Crystal; System; Method; Remark; Shortest Zn–F bond length [angstrom]; Distance from Zn to its farthest bonded F neighbor [angstrom]; d_Zn-O [angstrom]; Bond length between surface Zn and adsorbate F [angstrom]
fluorinated wurtzite ZnO(10-10), with 11.9 F per nm²; "surface Zn atom (bonded to 3 F and O, and to F of the adsorbate; 1.2 Å below the adsorbate-free surface's top heavy atom) beside reacted NF3 (split into NO (with O from the slab, with no bond to the surface) and 3 × F (on Zn)), coverage 0.75 per nm²"; r²SCAN+rVV10; "the surface is metastable, as it has a lower form; other products may be lower"; 1.93; 2.10; 2.10; 2.07